| formula | case | method | remark | film thickness from the topmost atom of the uncoated substrate to the topmost atom of the monolayer, ignoring hydrogen [angstrom] |
|---|---|---|---|---|
| H/Ge(111) (1 ML, on-top sites) | ordered monolayer of the alkene C20H40 (Ge-H* + R-CH=CH2 → Ge-CH2CH2R*, R = octadecyl), 4.81 molecules per nm², 2 per cell | rev-vdW-DF2 | this kind of calculation missed its lab check | 22.0 |
| adsorbate-free AlN(101̄0) | ordered monolayer of the phosphonic acid C11H25O3P (R-PO(OH)2 → RPO3H* + H*, R = undecyl, H* on a surface anion), 4.32 molecules per nm², 2 per cell | rev-vdW-DF2 | this kind of calculation missed its lab check; protons moved, so the layer isn't quite the equation's product; the molecules pull a cation off the surface, and may etch it | 14.3 |
| bare (001) surface of the monoclinic polymorph of ZrO₂ | ordered monolayer of the phosphonic acid C18H39O3P (R-PO(OH)2 → RPO3H* + H*, R = octadecyl, H* on a surface anion), 2.48 molecules per nm², 2 per cell | rev-vdW-DF2 | this kind of calculation missed its lab check; protons moved, so the layer isn't quite the equation's product; includes a rearrangement of the surface | 11.8 |
| β-Ga₂O₃, clean (010) surface | ordered monolayer of the amine C4H11N (R-NH2 → RNH2*, R = butyl), 1.46 molecules per nm², 1 per cell | rev-vdW-DF2 | this kind of calculation missed its lab check | 3.8 |
| bare WC(0001), ending in W | ordered monolayer of the carboxylic acid C7H6O2 (R-COOH → RCOO* + ½ H2, R = phenyl), 3.42 molecules per nm², 1 per cell | rev-vdW-DF2 | this kind of calculation missed its lab check | 7.0 |